{"formula": "Cu₅PO₄Te", "sg": "P4/nmm, #129", "xc": "DFT-PBEsol", "mean electron effective mass [m_e]": 0.25}
{"formula": "NbMo₃Se₆Te₂", "sg": "P3m1, #156", "case": "P = 4 GPa", "xc": "rev-vdW-DF2", "volume [Å³/atom]": 20.4}